Calculated properties

When substitutional palladium on an tungsten site in a-W2C (mean over sites) is calculated with PBEsol on r2SCAN geometries (remark: not checked against measurements; a learned potential made the glass), the E_sub (vs. bulk Pd and bulk W) is 0.52 eV.

When Pd on one Si site 0.3 Å below the Si-terminated C49-TiSi2(021) surface (axes a < c < b) is calculated with RPBE on rescaled rev-vdW-DF2 geometries (remark: the same calculation in rev-vdW-DF2 missed its lab check on pure metals; the real surface would probably be partly covered by its own adatoms), the substitution energy E_sub (Pd on the Si site, elemental solid reference states) is -0.50 eV and the E_segr from a like site at 5.1 Å depth to this site (negative if exothermic) is -0.54 eV.